DFT results

We ran r²SCAN on polar orthorhombic (Pca21) HfO2 with Ba on 3.12% of the cation sites and compensating vacancies on 1.56% of the O sites ((001) film at +2% biaxial strain, one quasi-random Hf31BaO63 cell, uniform polarization reversal with oxygen crossing the cation planes, through Pbcm) (remark: the same calculation in r2SCAN+rVV10 missed its lab check; real films switch at far lower fields) and found that its intrinsic coercive field for forward switching, from the steepest slope of the energy path is 19.2 MV/cm and its intrinsic coercive field from the maximum slope of the switching path, backward is 18.2 MV/cm. When wurtzite AlN with Zn on 16.7% of the cation sites and Ta on 8.33% of the cation sites (stress-free, one quasi-random Al36Zn8Ta4N48 cell, uniform polarization reversal through the layered hexagonal structure) is calculated with r²SCAN (remark: the same calculation in r2SCAN+rVV10 missed its lab check; real films switch at far lower fields), the intrinsic coercive field for forward switching, from the steepest slope of the energy path is 27.1 MV/cm and the intrinsic coercive field from the maximum slope of the switching path, backward is 26.7 MV/cm. When Gd-doped wurtzite AlN with Gd on 8.33% of cation sites (uniform switching path through layered-hexagonal, (0001) film, ε_biax = -3%, one quasirandom Al44Gd4N48 cell) is calculated with r²SCAN+rVV10 (remark: this method missed its lab check; real films switch at far lower fields), the intrinsic coercive field for forward switching, from the steepest slope of the energy path is 60.3 MV/cm and the intrinsic coercive field from the maximum slope of the switching path, backward is 60.9 MV/cm. When ZrO2 (Pca2₁) ((111) film, -2% biaxial strain, homogeneous switching via Pbcm with O crossing the cation planes) is calculated with GGA-PBEsol (remark: the same calculation in r2SCAN+rVV10 missed its lab check; real films switch at far lower fields), the intrinsic coercive field for forward switching, from the steepest slope of the energy path is 13.4 MV/cm and the intrinsic coercive field from the maximum slope of the switching path, backward is 13.4 MV/cm. When polar o-HfO2 with 12.5% of the cations replaced by Gd and 3.12% of the O sites left vacant as compensation (stress-free, single Hf28Gd4O62 special quasirandom structure, collective polarization reversal through the Pbcm intermediate with oxygen crossing the cation planes) is calculated with GGA-PBEsol (remark: the same calculation in r2SCAN+rVV10 missed its lab check; real films switch at far lower fields), the intrinsic coercive field for forward switching, from the steepest slope of the energy path is 22.5 MV/cm and the intrinsic coercive field from the maximum slope of the switching path, backward is 29.2 MV/cm. We ran LDA on polar orthorhombic (Pca21) ZrO2 with In on 3.12% of the cation sites and Ta on 3.12% of the cation sites (stress-free, single Zr30InTaO64 special quasirandom structure, collective polarization reversal through the Pbcm intermediate with oxygen crossing the cation planes) (remark: the same calculation in r2SCAN+rVV10 missed its lab check; real films switch at far lower fields) and found that its intrinsic coercive field for forward switching, from the steepest slope of the energy path is 14.3 MV/cm and its intrinsic coercive field from the maximum slope of the switching path, backward is 14.3 MV/cm. We ran GGA-PBEsol on anion-doped polar o-ZrO2 with 3.12% of the anion sites occupied by N and 1.56% of the O sites vacant as charge compensation (unstressed, Zr32O61N2 simulation cell, uniform polarization switching through a tetragonal intermediate structure) (remark: the same calculation in r2SCAN+rVV10 missed its lab check; real films switch at far lower fields) and found that its intrinsic coercive field for forward switching, from the steepest slope of the energy path is 9.2 MV/cm and its intrinsic coercive field from the maximum slope of the switching path, backward is 6.6 MV/cm. We ran LDA on polar orthorhombic (Pca21) Hf0.5Zr0.5O2 with Ce on 6.25% of the cation sites ((001) film at -3% biaxial strain, one quasi-random Hf15Zr15Ce2O64 cell, uniform polarization reversal through the tetragonal structure) (remark: the same calculation in r2SCAN+rVV10 missed its lab check; real films switch at far lower fields) and found that its intrinsic coercive field for forward switching, from the steepest slope of the energy path is 11.1 MV/cm and its intrinsic coercive field from the maximum slope of the switching path, backward is 10.6 MV/cm.